Q: What does RPBE//r²SCAN+rVV10 give for the reaction 1/2 H2(g) → H(surface) on H-adsorbed wurtzite ZnO(10-10) (4.5 atoms/nm², initially bare) (A = 1.34 nm² per surface cell) (remark: not checked against measurements)?
A: The mean energy of reaction for building up this coverage from zero is -0.25 eV and the mean differential reaction energy over the coverage step from 1.5 per nm² to this coverage is -0.27 eV.